An O atom (neighbours Ga at 1.80 Å (which has 4 O), Zn at 1.92 Å (4 O), In at 2.09 Å (6 O)) in amorphous InGaZnO4 quenched at 3 K/ps (defect-free quenched configuration #2) was studied in r²SCAN ΔSCF (remark: not checked against measurements; a learned potential made the glass), where its O 1s chemical shift in binding energy, referenced to the average of all O sites in the defect-free film equals -0.12 eV.